DFT results

Solute Ir atoms in Au (Fm-3m) was studied in PBEsol on r2SCAN geometries (remark: the same calculation in r2SCAN missed its lab check on differences between solutes), where its Q_vac (equilibrium, from the most stable site) equals 2.37 eV.